TiW2Mn in F-43m, (110) surface, 4.3 Å film by HSE06 -> D(E) averaged from about 0.2 eV below to about 0.2 eV above EF 0.512 states/eV per atom
Ga₃Zn₄CuLa₂ in C222, Ag_Zn (site 3 of 3), substitution level 1/12 by HSE03 -> D(E) averaged from about 0.4 eV below to about 0.4 eV above EF 0.383 states/eV per atom
Pd₄MnTiHf₆ in I4mm by AM05 (remark: not the ground state) -> computed band gap Eg 0.00 eV
Sn₃Ge₇Si₂ in C2, neutral Vac_Ge (site 6 of 6), 36 atoms per supercell by r2SCAN+SOC -> D(E) averaged from about 0.4 eV below to about 0.4 eV above EF 0.178 states/eV per atom
Zn2InAl2 in I4/mmm, (100) surface, 4.0 Å film by r2SCAN+SOC (remark: doubtful) -> work function Φ 4.09 eV
PtSn₂NbTe₂Se₆ in P1̄ by r2SCAN+D3(BJ) -> D(E) averaged from about 0.4 eV below to about 0.4 eV above EF 0.356 states/eV per atom
MnCuSeTe in Cm, neutral Cu_Mn, 32 atoms per supercell by PBEsol -> average outward movement of the atoms coordinating the defect site -0.073 Å, largest displacement magnitude among host-lattice atoms 0.094 Å
Al₃Mn₂Si₂ in Cm, neutral Siᵢ, 35 atoms per supercell by MGGAC (remark: doubtful: a label or description may not fit the structure that was computed) -> D(E) averaged from about 0.4 eV below to about 0.4 eV above EF 0.231 states/eV per atom, total spin moment per cell 0.013 μB, maximum spin magnetic moment on a single atom 0.068 μB
CrTaN in P31m, O_N (site 2 of 2), substitution level 1/9 by HSE06 -> substitution energy -0.26 eV
Zr4TiZn5 in P4/mmm, (110) surface, 9.2 Å film by r2SCAN -> average nearest-neighbor distance 2.802 Å, film thickness measured between the outermost atomic centers 7.102 Å, closest atom–atom distance 2.642 Å
GaAlIn₆Ba in P4mm by MS-B86bl -> D(E) averaged from about 0.4 eV below to about 0.4 eV above EF 0.472 states/eV per atom
In₂BNP₂ in P3m1, Si_B, substitution level 1/4 by PBEsol -> cell parameter a 3.668 Å, c-axis length 9.187 Å, mean distance between the dopant and the closest atom 1.759 Å, change in average atomic volume 3.778 %
GaMo₃B₃ in Imm2 by r2SCAN (remark: doubtful: the cell and its end members may not have kept one structure) -> ΔH_mix relative to Mo₃B₄ (Immm) and Mo₃Ga₄ (Immm) 26.47 meV/atom
GaAuSc in P6₃/mmc, neutral Vac_Ga, 36-atom supercell, referenced to the pure elements by r2SCAN (remark: doubtful) -> defect formation enthalpy ΔHf 1.71 eV
CuUBa₂O₆ (1 0 0) surface in I4/m, 5.7 Å thick layer by PBEsol -> average nearest-neighbor distance 2.032 Å, film thickness measured between the outermost atomic centers 4.926 Å, closest atom–atom distance 1.800 Å
Al₂PtCo₂IrMn₂ in P4̄m2 by PBEsol -> cell parameter a 4.156 Å, c-axis length 5.860 Å
TiTaSn, (001) film, about 7 Å thick, with Pb for the outermost Sn by PBEsol -> average nearest-neighbor distance 2.810 Å, geometric thickness (center to center of the outermost atoms) 4.886 Å, substituent–host nearest-neighbor distance in the film 2.818 Å
ZrAg₃NaSe₃S in R3m by r2SCAN+rVV10 -> mh* (harmonic average over directions) 0.652 m0, ΔH_mix relative to NaAg₃ZrSe₄ (P4̄3m) and NaAg₃ZrS₄ (P4̄3m) -2.430 meV/atom
ZnPt₂IrSc₄ in R3̄m, Zr_Sc (8-fold site), substitution level 1/16 by r2SCAN+SOC (remark: doubtful: it includes the strain energy of another functional's geometry) -> substitution energy 0.61 eV
Ag4AlGaB2S8 in C2 by r2SCAN -> heat of formation -0.56 eV/atom
ZrY₂As₃ (1 1 0) surface in I4/mmm, 8.4 Å thick layer by PBEsol -> surface energy γ 0.73 J/m^2
VHf₃O₈ in C2/m, neutral Va_O (site 3 of 3), 36 atoms per supercell by PBE0 -> computed highest occupied to lowest unoccupied eigenvalue gap 2.584 eV, total spin moment per cell 5 μB, maximum spin magnetic moment on a single atom 1.622 μB
Ru4FeIr4 in I4/mmm, (101) surface, 6.8 Å film by PBEsol -> work function Φ 5.06 eV
Pt₃Co₄ (1 0 1) surface in I4/mmm, 7.9 Å thick layer by PBEsol -> work function Φ 4.90 eV
BiLi₂CsBr₆ in R3̄ by ωB97X -> computed maximum gap around the Fermi energy 8.680 eV, computed highest occupied to lowest unoccupied eigenvalue gap 8.680 eV
CoCaF₄ (0 0 1) surface in I4₁/a, 10.9 Å thick layer by r2SCAN+rVV10 -> electron affinity 3.62 eV
Hf3Co4Ge2Si2 in Immm by r2SCAN -> cell parameter a 3.742 Å, cell parameter along the b axis 6.481 Å, c-axis length 12.71 Å
Y8Zn2In in C2/m, (010) surface, 7.7 Å film by optPBE-vdW -> computed band gap Eg 0.00 eV
Sn₄As₃S in Cmmm, neutral Sn_As (site 1 of 2), 32-atom supercell, referenced to the pure elements by SG4 (remark: doubtful: it includes the strain energy of another functional's geometry) -> defect formation enthalpy ΔHf 0.52 eV
CrMgRbBr₆ (112̄0) surface in P312, 10.0 Å thick layer by HSE06 -> computed band gap Eg 2.27 eV
PtCo₂Fe₃ in P3̄m1 by r2SCAN -> D(E) averaged from about 0.2 eV below to about 0.2 eV above EF 0.906 states/eV per atom, spin polarization around the Fermi energy -69.60 %, modulus of rigidity (Hill average) 64.40 GPa, Hill Young's modulus EH 174.2 GPa, elastic constant C11 311.5 GPa, elastic constant C12 130.9 GPa
PdV₅ (1 1 0) surface in C2/m, 11.4 Å thick layer by r2SCAN+SOC (remark: doubtful: it includes the strain energy of another functional's geometry) -> surface energy γ 2.67 J/m^2